DFT results

[r2SCAN] W2Nb2V3CrC6 [Pm]: mean V–neighbor distance (3 nearest neighbors) = 2.054 Å, mean Cr–neighbor distance (3 nearest neighbors) = 1.948 Å